## Cd₂ZnO₃ (cadmium zinc oxide) (C2/m, No. 12), same cell size and shape as Sn₂ZnO₃
r2SCAN results
electronic density of states near the Fermi level (within about 0.4 eV): 0.309 states/eV per atom

## TaW2SnSe3S5 (P3m1), +2.4% biaxial strain in the (0001) plane, other dimensions held
vdW-DF-cx results
remark: doubtful: the result may owe much to the strain of another method's geometry
electronic density of states near the Fermi level (within about 0.4 eV): 0.314 states/eV per atom

## Lu4PdGe8 (Pmm2), at 5 GPa
PBE results
electronic density of states near the Fermi level (within about 0.4 eV): 0.344 states/eV per atom

## WGeC₂ (P3m1, No. 156), same cell size and shape as WSiC₂
r²SCAN+rVV10 results
electronic density of states near the Fermi level (within about 0.4 eV): 0.296 states/eV per atom

## KMoO4 (I41/a)
AM05 results
remark: doubtful
electronic density of states near the Fermi level (within about 0.4 eV): 0.814 states/eV per atom

## Ta₅HfC₃Si₃ (Cm, No. 8), -3% biaxial strain parallel to (001)
r2SCAN results
electronic density of states near the Fermi level (within about 0.4 eV): 0.358 states/eV per atom

## TaTi3Si8 (Pmm2)
PBEsol results
electronic density of states near the Fermi level (within about 0.4 eV): 0.335 states/eV per atom

## Ti2ReMoS8 (P3m1)
r2SCAN results
electronic density of states near the Fermi level (within about 0.4 eV): 0.307 states/eV per atom

## NbMo₃S₆Se₂ (Pm, No. 6)
LDA results
remark: doubtful
electronic density of states near the Fermi level (within about 0.4 eV): 0.258 states/eV per atom

## ordered Hf₀.₂₅Ti₀.₇₅Si (Pmn2₁, No. 31), -1% biaxial strain parallel to (001)
PBEsol results
remark: doubtful: the average over energy may be far from the value at the Fermi level itself, and can even change the other way
electronic density of states near the Fermi level (within about 0.4 eV): 0.351 states/eV per atom

## TiSn₃S₈ (titanium tin sulfide) (Pm, No. 6), +0.8% biaxial strain parallel to (001)
vdW-DF-cx results
electronic density of states near the Fermi level (within about 0.4 eV): 0.135 states/eV per atom

## Hf3Zr5N8 (P-6m2), P-6m2 order with 38% unlike pairs
LDA results
electronic density of states near the Fermi level (within about 0.4 eV): 0.249 states/eV per atom

## Zn-Bi compound ZnBi (Pbca, No. 61), under biaxial strain of +1.6% in the (001) plane, other dimensions fixed
LDA results
electronic density of states near the Fermi level (within about 0.4 eV): 0.147 states/eV per atom

## Fe-Pt compound Fe₂Pt₃ (R-3m, No. 166), (11-20)-layered antiferromagnetic order
rev-vdW-DF2 results
electronic density of states near the Fermi level (within about 0.4 eV): 1.254 states/eV per atom
maximum atom-resolved spin moment: 2.388 μB
E − E_FM (reference started ferromagnetic): 116.6 meV per Fe atom

## ordered W₀.₇₅Mo₀.₂₅Se₀.₅Te₁.₅ (Pm, No. 6), +1% biaxial strain parallel to (001)
optB88-vdW results
electronic density of states near the Fermi level (within about 0.4 eV): 0.298 states/eV per atom

## ordered Sn₀.₅Si₀.₅Ge₄C (Cm, No. 8), -1.6% biaxial strain parallel to (010)
GFN1-xTB (tight binding) results
electronic density of states near the Fermi level (within about 0.4 eV): 0.347 states/eV per atom
E_strain: 4.155 meV atom⁻¹
average in-plane stress (tensile positive): -2.137 GPa